| Crystal | Space group | Theory | Remark | Result |
|---|---|---|---|---|
| Ni3LaSb2O12 | #147 | r2SCAN | the magnetic order is undecided | largest atomic moment 1.87 μB; magnetisation 0.17 T; size of the spin polarisation at Fermi level 100 %; lead of parallel spins over the best other order 0.0 meV per magnetic atom |
| TcRuCrO3F6 | #158 | r²SCAN+U | - | largest atomic moment 2.40 μB; magnetisation 0.00 T |
| YMnTe3 | C2/m | r²SCAN+rVV10 | the magnetic order is undecided | largest atomic moment 4.24 μB; magnetisation 0.00 T; size of the spin polarisation at Fermi level 0.00 %; lead of parallel spins over the best other order -10 meV per magnetic atom |
| ZnAuF3 | P21/c | r2SCAN | the magnetic order is undecided | largest atomic moment 0.42 μB; magnetisation 0.04 T; size of the spin polarisation at Fermi level 90 %; lead of parallel spins over the best other order -2 meV per magnetic atom |
| Fe4Ge3O12 | #1 | r²SCAN+U | - | largest atomic moment 3.87 μB; magnetisation 0.00 T; lead of parallel spins over the best other order -140 meV per magnetic atom |
| Sn5Fe3La2 | #121 | r2SCAN | - | largest atomic moment 2.70 μB; magnetisation 0.00 T; size of the spin polarisation at Fermi level 0.00 %; lead of parallel spins over the best other order -9 meV per magnetic atom |
| NbY2O5 | #166 | r2SCAN | the magnetic order is undecided | largest atomic moment 0.61 μB; magnetisation 0.12 T; size of the spin polarisation at Fermi level 100 %; lead of parallel spins over the best other order 0.0 meV per magnetic atom |
| CuAl2O4 | Imma | r²SCAN+U | - | largest atomic moment 0.72 μB; magnetisation 0.00 T; lead of parallel spins over the best other order -2 meV per magnetic atom |